DFT results

HSEsol run on V₆TeSe in Pm3̄ finished: calculated band gap = 0.00 eV
r²SCAN run on dicobalt germanide in Pnma finished: magnetic moment = 0.57 μB/atom
PBEsol run on H-type lanthanum disilicate, neutral silicon vacancy defect (Vac(Si)) (site 1 of 4), 44-atom cell finished: net spin moment of the cell = 2 μB, largest spin moment on one atom = 0.605 μB
r2SCAN+rVV10 run on NiLaSb in P6₃/mmc, (112̄0) face, 8.7 Å film finished: ionization potential = 3.89 eV
rVV10 run on Bi₄TiHf₃ in Pmmn, atomically thin sheet, 1 layer finished: calculated band gap = 0.00 eV
MS0 run on CuAsSe₂, slab model of the (100) surface, about 8 Å thick (on the ordered crystal's own axes), with Bi for the outermost As finished: ionization potential = 4.38 eV
PBEsol run on MgCdSTe in R3m, (11-20) surface, 4.3 Å film finished: ionization potential = 5.92 eV
SevenNet-0+D3(BJ) (machine-learned potential) run on RhAsTe in P2₁3, (001) face, 12.3 Å film finished: surface energy = 1.05 J/m2
r²SCAN run on Fe₂Y₅ in C2/c finished: lattice constant a = 15.89 Å, lattice constant b = 6.300 Å, lattice constant c = 7.021 Å, density = 5.295 g/cm³, mean distance to the nearest neighbour = 2.690 Å, β of the conventional cell = 96.86 °
HSE06 run on L10 PtCo in P4/mmm, yttrium substituting for platinum (Y(Pt)), 1 in 16 finished: substitution energy = 0.06 eV
PBEsol run on Si₃Ge₂Sn in I4̄m2, (100) face, 6.0 Å film, hydrogen-capped finished: surface energy relative to the bulk and H2 molecules = 0.242 J/m²
HSE03 run on BiIn₂NiPd in P3m1, (112̄0) face, 4.5 Å film finished: density of states within about 0.2 eV of the Fermi level = 0.562 states/eV per atom
TM run on SnAlCuSe₄ in I4̄, bromine substituting for selenium (Br(Se)), 1 in 20 finished: net spin moment of the cell = 1 μB, largest spin moment on one atom = 0.217 μB
rev-vdW-DF2 run on GaCu₂Zr in Fm3̄m, (110) face, 6.5 Å film finished: density of states within about 0.2 eV of the Fermi level = 0.609 states/eV per atom
PBEsol run on NbCaO₃ in R3c, silver substituting for calcium (Ag(Ca)), 1 in 6 finished: substitution energy = 4.25 eV
PBEsol run on CdAcAsO in P4/nmm finished: volume = 21.3 Å³/atom